First-principles data

formula; space group; case; method; result
CuAl2-type Fe₂B; -; As_Fe, 1 in 16; DFT (PBEsol); "DOS near E_F (about ±0.4 eV) 0.858 states/eV per atom; near-E_F spin polarization -9.92 %; cell spin magnetic moment 22.82 μ_B; largest on-site spin moment 1.797 μ_B"
SrMg11Pt; C2/m; -; HSEsol; DOS near E_F (about ±0.4 eV) 0.427 states/eV per atom
Eu₂Mg₄SiGe₃; Amm2; -; BEEF-vdW; "DOS near E_F (about ±0.4 eV) 0.979 states/eV per atom; near-E_F spin polarization 67.01 %; largest on-site spin moment 6.615 μ_B"
RuRh2NiAl4; P4mm; -; r2SCAN+SOC; DOS near E_F (about ±0.4 eV) 0.283 states/eV per atom
Sc₃AgIn₂; P3̄m1; Zn_Ag, 1 in 6; DFT (PBEsol); DOS near E_F (about ±0.4 eV) 0.813 states/eV per atom
HfPt₂Ag; P4/mmm; neutral Pt_Hf, 32-atom cell; r2SCAN meta-GGA; DOS near E_F (about ±0.4 eV) 0.305 states/eV per atom
Sc₅CCl₈; C2/m; I_Cl (site 2 of 4), 1 in 16; r2SCAN meta-GGA; DOS near E_F (about ±0.4 eV) 0.343 states/eV per atom
MgSc3Au2; Pmc21; In substituting for Mg, 1 in 4; DFT (PBEsol); DOS near E_F (about ±0.4 eV) 0.701 states/eV per atom
LaIrGe; P213; -; MS-PBEl; DOS near E_F (about ±0.4 eV) 0.393 states/eV per atom
Ti₂ZnAl₃; P6₃/mmc; neutral Va_Ti, 36-atom cell; DFT (PBEsol); DOS near E_F (about ±0.4 eV) 0.639 states/eV per atom
BaCa₂Au₂; Cmc2₁; Sr_Ba, 1 in 6; BLYP; DOS near E_F (about ±0.4 eV) 0.672 states/eV per atom
NaGaTe₂; C2/m; -; DFT-LDA; DOS near E_F (about ±0.4 eV) 0.433 states/eV per atom
Ti₄Zr₂C₅; R3̄m; neutral Va_C (5-fold site), 33-atom cell; r2SCAN meta-GGA; DOS near E_F (about ±0.4 eV) 0.557 states/eV per atom
Nb₅Cu₄Si₄; I4/m; -; SOGGA11; DOS near E_F (about ±0.4 eV) 0.351 states/eV per atom
Pd₇AgSe₂; I4/mmm; neutral Va_Pd (11-fold site), 30-atom cell; DFT (PBEsol); DOS near E_F (about ±0.4 eV) 0.651 states/eV per atom
Sn₅Ge₅Si₂; Cm; -; r2SCAN meta-GGA; DOS near E_F (about ±0.4 eV) 0.064 states/eV per atom
WMoRuIr; Pmmm; neutral Ru_Mo, 32-atom cell; SG4; DOS near E_F (about ±0.4 eV) 0.773 states/eV per atom
HgP₂; P3̄m1; neutral Va_Hg, 27-atom cell; TASK; DOS near E_F (about ±0.4 eV) 0.005 states/eV per atom
Sc₄RhPt₂Pd; R3̄m; Ni_Pt, 1 in 8; HSE06 hybrid DFT; DOS near E_F (about ±0.4 eV) 0.459 states/eV per atom
Sn₃Ge₇Si₂; C2; neutral Va_Ge (site 4 of 6), 36-atom cell; DFT (PBEsol); DOS near E_F (about ±0.4 eV) 0.205 states/eV per atom
Cu3Au-type Ni₃Sn; -; -; r2SCAN+rVV10; DOS near E_F (about ±0.4 eV) 0.761 states/eV per atom
NbPd₅; C2/m; Pt_Pd (site 2 of 3), 3.33% Pt; r2SCAN+SOC; DOS near E_F (about ±0.4 eV) 0.740 states/eV per atom
PdAgTl₂Cl₆; Fm3̄m; -; MGGAC; DOS near E_F (about ±0.4 eV) 0.268 states/eV per atom
HfNbRh₆; P6̄m2; Ru_Rh (site 2 of 2), 1 in 18; HISS; DOS near E_F (about ±0.4 eV) 0.571 states/eV per atom
In₄N₃P; P3m1; Sn_In (site 2 of 4), 1 in 16; HSE06 hybrid DFT; DOS near E_F (about ±0.4 eV) 0.055 states/eV per atom
Sn₂SiGe₂; P1; neutral Snᵢ, 30-atom cell; DFT (PBEsol); DOS near E_F (about ±0.4 eV) 0.195 states/eV per atom
MgScPt₄Si₂; Amm2; -; optB88-vdW; DOS near E_F (about ±0.4 eV) 0.306 states/eV per atom
δ-Al3Ni2; P-3m1; Sn substituting for Al (11-fold site), 1 in 18; r2SCAN meta-GGA; DOS near E_F (about ±0.4 eV) 0.253 states/eV per atom
Pd₂AuSe₃; P3̄m1; Bi_Au, 1 in 6; TASK; DOS near E_F (about ±0.4 eV) 0.216 states/eV per atom
SrPtZn; P4/nmm; -; r2SCAN meta-GGA; DOS near E_F (about ±0.4 eV) 0.330 states/eV per atom
Y₅N; R3̄m; O_N, 1 in 4; r2SCAN meta-GGA; DOS near E_F (about ±0.4 eV) 1.066 states/eV per atom
BaTi₄O₆; P4/mmm; Bi_Ti (4-fold site), 1 in 12; r2SCAN meta-GGA; DOS near E_F (about ±0.4 eV) 0.398 states/eV per atom